An ordered alloy formed by replacing 1 out of every 16 Cu atoms with Zn in Cu (copper) (Fm$\bar{3}$m, No. 225) (Cu$_{15}$Zn, no net charge, symmetry Im-3m, stretched along [110], other stresses zero) was studied in RPBE (remark: not checked against measurements; earlier instabilities weren't tested), where its ideal tensile strength (first peak of the true stress) equals 4.25 GPa, its engineering tensile strain at the peak stress equals 7.5 % and its change in the ideal tensile strength from the pure host's equals -4.1 %.
AlAs (aluminium arsenide) (F$\bar{4}$3m, No. 216) (pure shear stress on the (110) plane in the [1$\bar{1}$0] direction) was studied in r²SCAN, where its strain normal to the plane (at 1.4% shear strain) equals 0.0 %, its strain normal to the plane (at 3.5% shear strain) equals -0.1 %, its strain normal to the plane (at 7% shear strain) equals -0.3 %, its strain normal to the plane (at 10.5% shear strain) equals -0.7 %, its strain normal to the plane (at 14% shear strain) equals -1.2 % and its strain normal to the plane (at 17.5% shear strain) equals -1.8 %.
Si diffusion along the Σ3(111)[1$\bar{1}$0] symmetric tilt GB in bcc W was studied in GGA-PBEsol (remark: the same calculation in r2SCAN missed its lab check), where its migration barrier of the Si interstitial or interstitialcy (along [1-10]) equals 2.34 eV and its migration barrier of the Si interstitial or interstitialcy (along [11-2]) equals 2.34 eV.
Within DFT-LDA, a bilayer of SnSSe (S-Sn-Se from the bottom) sliding from AbC AcB to AbC BaC stacking (sites lettered from the bottom, anions in capitals) (remark: not checked against measurements) is found to have a peak interlayer shear stress (out of AbC BaC stacking) of 663 MPa.
Within GGA-PBEsol, the band of the bend of OH bonded to two Hf (mixed with the Hf-O stretch of OH bonded to two Hf; the 4th highest in wavenumber of 4 such; one mode per cell) at the reacting site after the step O-HfCl3* + H2O → O-HfCl2(OH)* + HCl (earlier: HfCl4 binds at O-H and loses Cl as HCl) on hydroxylated m-HfO$_{2}$($\bar{1}$11) surface (OH coverage: 2.3 nm⁻² terminal, 2.3 nm⁻² bridging) (cell area 1.3 nm²) (remark: not checked against measurements; the product may have lower forms; rough, from few k-points) is found to have an infrared intensity (per cell, summed over both in-plane directions) of 120 km/mol.
NiAl (nickel monoaluminide) (Pm$\bar{3}$m, No. 221) (tensile axis ∥ [221], all other σ$_{ij}$ = 0) was studied in RPBE (remark: the same calculation in r2SCAN missed its lab check; in r2SCAN an instability sets in before the peak), where its ideal tensile strength (first peak of the true stress) equals 19.6 GPa.
Al on Si's site next to Hf on Si's site in β-Si3N4 (P63/m) (charge 0, spin 1/2, about Cs symmetry, nucleus: Si with 4 N at 1.69 to 1.76 Å, 3.63 Å from the atom with the most spin, mean of 2 alike) was studied in HSE (remark: the isotropic part lacks core polarization), where its isotropic ²⁹Si hyperfine coupling a equals 4.00 MHz and its axial ²⁹Si hyperfine coupling b (A∥ = a + 2b) equals -0.29 MHz.
Mo on Al's site in alpha-Al2O3 (R-3c) (charge 0, spin 3/2, about C3 symmetry, nucleus: Mo with 6 O at 2.03 to 2.08 Å, part of the defect and with the most spin) was studied in HSE, where its net spin on the atom (in its Voronoi cell) equals 2.380 electrons, its net s spin on the atom (in its PAW sphere) equals 0.009 electrons, its net d spin on the atom (in its PAW sphere) equals 2.151 electrons and its net f spin on the atom (in its PAW sphere) equals 0.002 electrons.
cyclo-CCHCH$_{2}$CH$_{2}$CHCHCH$_{2}$CH_ads at the Pt(111) surface was studied in RPBE//rev-vdW-DF2 (remark: the same calculation in rev-vdW-DF2 missed its lab check), where its formation energy (against CH4(g) and H2(g)) equals 9.78 eV.
An In atom (bonded to 6 O; 3.76 Å from the defect) (the higher in shift of 2 such) at an O vacancy holding two H (charge 0; as two H on metals; the missing O was bonded to 4 In; nearest metals In at 2.1 Å, In at 2.2 Å, In at 2.4 Å, In at 2.6 Å and In at 3.8 Å) in amorphous oxide with a metal composition of In:Ga:Zn = 3:1:1 was studied in r²SCAN (remark: not checked against measurements; a learned potential made the glass; the structure isn't a minimum in HSE06; with the core hole its sign may differ), where its initial-state In 1s binding-energy shift (relative to its element's mean in the defect-free film) equals 0.21 eV and its initial-state In 1s binding-energy shift (relative to the same atom without the defect) equals 0.16 eV.
Within LDA on r²SCAN+rVV10 geometries, a Pbcn ZrO$_{2}$ (010) slab in vacuum (6 cation layers) (Miller indices referred to a 5.0 × 5.6 × 5.2 Å cell, 1 H$_{2}$O adsorbed per 26 Å² surface cell on each side) (remark: not checked against measurements; the Pbcn crystal isn't quite a minimum; it may have no barrier to the lower form; only metastable) is found to have an energy relative to the bulk monoclinic (P21/c) phase and free H2O at 0 K of 352.4 meV per cation.
antipolar orthorhombic (Pbca) Hf0.5Zr0.5O2 with S on 1.56% of the anion sites (0 GPa, Hf$_{16}$Zr$_{16}$O$_{63}$S quasirandom supercell, single configuration) was studied in r²SCAN+rVV10, where its effective coordination number of Hf equals 6.8, its mean bond length of Hf equals 2.138 Å, its effective coordination number of Zr equals 6.8, its mean bond length of Zr equals 2.154 Å, its effective coordination number of O equals 3.4 and its mean bond length of O equals 2.143 Å.
the reaction Al(CH3CH(CH2)CH3)3I* + ZrI3* → Al(CH3CH(CH2)CH3)2I* + Zr(CH3CH(CH2)CH3)I3* on Al-terminated D023-ZrAl3(110) was studied in optB88-vdW//rev-vdW-DF2 (remark: this method puts whole depositions too far uphill; an adsorbate has partly split), where its reaction energy (each species adsorbed separately) equals -0.35 eV.
An O atom (bonded to 3 Ga; 3.79 Å from the defect) at an O vacancy (charge 0; the missing O was bonded to 1 Ga and 2 Zn; nearest metals Ga at 1.5 Å, Zn at 1.8 Å, Zn at 2.1 Å, Ga at 2.8 Å and Ga at 3.3 Å) in a-GaZnO (Ga:Zn = 1:1) was studied in LAK on r²SCAN geometries (remark: such values missed their lab check; a learned potential made the glass; the sign means little, as η is near 1), where its quadrupole coupling C_Q of ¹⁷O equals -3.76 MHz.
Within r²SCAN, Cr on Al's site in luzonite Ga3AlAs4 (P-43m) (an ordered alloy) is found to have a distance from the Cr atom to its nearest neighbour, As (charge +1) of 2.42 Å, a displacement of the Cr atom from the lattice site (charge +1) of 0.01 Å, a distance from the Cr atom to its nearest neighbour, As (charge 0) of 2.44 Å, a displacement of the Cr atom from the lattice site (charge 0) of 0.11 Å, a distance from the Cr atom to its nearest neighbour, As (charge -1) of 2.47 Å and a displacement of the Cr atom from the lattice site (charge -1) of 0.00 Å.
hydrogen interstitial (H_i) in amorphous In-Zn oxide with In:Zn = 1:3 (Δμ = 0 relative to ½H$_{2}$, E$_{F}$ = CBM, sample 4 with 153 atoms) was studied in DD-PBE0 (remark: a learned potential made the glass; the activation energy is too high, to judge by measurements), where its lowest formation energy plus long-range migration barrier (charge +1) equals 0.45 eV.
Within PBEsol ΔSCF on r²SCAN geometries, a defect pair of lithium in an interstitial position and calcium on the gallium site in beta-gallia (C2/m, No. 12) (charge 0, on the Ga site with 6 O at 1.94 to 2.07 Å, atom: Li with 3 O at 1.74 to 1.80 Å and 3 Ga at 2.36 to 2.51 Å, part of the defect) (remark: such values missed their lab check, which had only other elements) is found to have a core-level Li 1s binding-energy shift (relative to Li on Ga's site at charge -2) of 1.45 eV.
Within r²SCAN, an O atom (of a hydroxyl; neighbours Ga at 1.85 Å (which has 4 O), Zn at 2.00 Å (4 O); H at 0.974 Å; 0.97 Å from the defect) at interstitial H (charge +1; as a hydroxyl; nearest metals Ga at 2.4 Å, Zn at 2.5 Å, Ga at 3.2 Å, Ga at 3.3 Å and In at 3.4 Å) in a-InGaZnO$_{4}$ cooled at a rate of 270 × 10¹² K/s (remark: such values missed their lab check; a learned potential made the glass) is found to have a quadrupole coupling C_Q of ¹⁷O of -6.34 MHz and a field-gradient asymmetry η of 0.55.
Molybdenum on the titanium site in anatase (titanium(IV) oxide) was studied in HSE (remark: less sure for a partly filled d or f shell; the host's gap is unsure), where its transition level above valence band (+2/+1) equals 2.81 eV and its transition level below conduction band (+2/+1) equals 0.86 eV.
W on Hf's site next to interstitial H in HfZrO4 (Pc) (net spin 1 μB at charge -2 and 0 μB at charge -3, in a metastable form at charge -2) was studied in HSE (remark: such values missed their lab check), where its relaxation energy (charge -2, from the geometry of charge -3) equals 0.94 eV, its Huang Rhys factor (charge -2, from the geometry of charge -3) equals 28, its effective phonon energy (charge -2, along the -2/-3 configuration coordinate) equals 27 meV, its relaxation energy (charge -3, from the geometry of charge -2) equals 0.92 eV, its Huang Rhys factor (charge -3, from the geometry of charge -2) equals 26 and its effective phonon energy (charge -3, along the -2/-3 configuration coordinate) equals 28 meV.
Within DD-r²SCAN, N on O's site in hexagonal La2O3 (P-3m1) (net spin 0 μB at charge +7 and 1 μB at charge +6, in a metastable form at charge +6) (remark: it has rearranged away from the named sites; one charge is never the lowest (negative U); an unsure charge correction; the host also self-traps holes; such values missed their lab check) is found to have an emission width at 0 K (hole capture at charge +6) of 0.41 eV.
cyclo[CCCH$_{2}$CHCHCHCHCH]* + O* → cyclo[CCCH$_{2}$CHCCHCHCH]* + OH* on Rh(100) was studied in optB88-vdW//rev-vdW-DF2 (remark: not checked against measurements), where its reaction energy (each species adsorbed separately) equals 0.04 eV.
Within r²SCAN+rVV10, the ZrB$_{2}$/o-Hf$_{0.5}$Zr$_{0.5}$O$_{2}$/ZrB$_{2}$ stack in short circuit ((001)-oriented Pca2_1 film, Zr-terminated (0001) electrodes) (8 cation planes thick, ordered alloy, AlB2-type ZrB2 strained to fit the film, abrupt single-domain model, polarization counted from cubic fluorite, polarized from bottom to top, with one O moved from the film's outermost layer into the electrode at the bottom interface, one per 79 Å², neutral cell, planes counted from the interface that the polarization points away from) (remark: not checked against measurements; the film became distorted at an interface) is found to have a density of states at the Fermi level in cation plane 1 of 0.10 per eV per cation, a density of states at the Fermi level in cation plane 2 of 0.0068 per eV per cation, a density of states at the Fermi level in cation plane 3 of 0.00072 per eV per cation, a density of states at the Fermi level in cation plane 4 of 0.00040 per eV per cation, a density of states at the Fermi level in cation plane 5 of 0.0020 per eV per cation and a density of states at the Fermi level in cation plane 6 of 0.031 per eV per cation.
A defect pair of tin on the gallium site and manganese on the gallium site in alpha-gallium mononitride (charge 0, spin 5/2, about C1 symmetry, nucleus: Ga with 4 N at 1.90 to 1.96 Å, 3.17 Å from the atom with the most spin, mean of 2 alike) was studied in HSE (remark: the isotropic part lacks core polarization), where its principal ⁶⁹Ga hyperfine value (smallest in size) equals 7.98 MHz, its principal ⁶⁹Ga hyperfine value (middle in size) equals 8.79 MHz and its principal ⁶⁹Ga hyperfine value (largest in size) equals 10.3 MHz.
Within r²SCAN, interstitial H in amorphous In-Ga-Sn-Zn oxide (In:Ga:Sn:Zn = 2:1:1:2) (mean over O sites bonded to 2 In + 2 Zn) (remark: a learned potential made the glass; not checked against measurements) is found to have an energy relative to the average O site (charge +1) of -0.12 eV.
a CuInP2S6-type monolayer of AgSbP2S6 (in a form with no polar shift, on the polar form's lattice) was studied in r²SCAN+rVV10 (remark: not checked against measurements; it has no polar well), where its energy relative to the polar form equals 0.0 meV per 10-atom cell.
An O atom (bonded to 1 In and 3 Zn; 2.80 Å from the defect) at an O vacancy holding one H (charge -1; as H on metal; the missing O was bonded to 1 In and 3 Zn; nearest metals Zn at 2.2 Å, Zn at 2.2 Å, Zn at 2.2 Å, In at 2.3 Å and Zn at 2.7 Å) in amorphous In-Zn oxide (In:Zn = 1:1) was studied in r²SCAN (remark: not checked against measurements; a learned potential made the glass; it may ionize in a larger cell; metals trap two of the electrons, and in HSE06 such forms are almost never as stable as charge +1; without the cell's charged background, about 0.2 eV higher per unit of positive charge; with the core hole its sign may differ), where its initial-state O 1s binding-energy shift (relative to its element's mean in the defect-free film) equals 0.24 eV and its initial-state O 1s binding-energy shift (relative to the same atom without the defect) equals 0.06 eV.
Within RPBE, O-vacancy defect near the interface of an amorphous Y$_{2}$O$_{3}$ film on amorphous SiO$_{2}$ (1.3 Å into the amorphous Y2O3 from interface 1, total charge 0, reaction: among the atoms of the O vacancy + H2, a step that breaks Y-O, Y-H, Y-O and Y-H and forms Y-H, Y-O, Y-H and Y-H) (remark: one path at one site in one model; a more direct path may be much lower; an end point may not be fully relaxed; more than one step, with one saddle converged; the path dips below its end; not checked against measurements) is found to have a reverse barrier of 1.14 eV.
the wet-etch step in which aqueous F⁻ together with NH$_{4}$⁺ breaks the Si-N bond of Si(CH$_{3}$)$_{3}$-NHSiH$_{3}$ (cluster model for SiCN) (explicit solvation by 3 extra waters, 1 molar etchant in preassociated form, associative channel) was studied in ωB97M-V/C-PCM//B3LYP-D4 (remark: this method missed its lab check; the change with temperature is unreliable; ωB97M-V's Si-N barriers are far below those from measured etch rates), where its log10 of the Eyring rate per bond in s⁻¹ (80 °C, 1 mol/L of preassociated etchant) equals -1.1.
Cu(CH3C(O)CHC(CH2)O) adsorbed on Al/Cu-terminated θ-CuAl2(101) was studied in rev-vdW-DF2 (remark: this method missed its lab check; some starts fell apart, so it may be short-lived), where its formation energy (against Cu(s), CH4(g), H2O(g) and H2(g)) equals 4.11 eV.
a single Cs atom on free-standing graphene with a double vacancy in its 555-777 reconstruction was studied in HSE06+rVV10 on r²SCAN+rVV10 geometries (remark: not checked against measurements), where its barrier to pass through the sheet from where it lands equals 14.58 eV.
the surface reaction HCOOH_ads → HCOO_ads + H_ads on Mo(110) with 10.7 × 10¹⁴ cm⁻² of preadsorbed CO (surface cell area 1.12 nm²) was studied in RPBE//rev-vdW-DF2 (remark: not checked against measurements), where its reaction energy (each species adsorbed separately) equals -0.57 eV.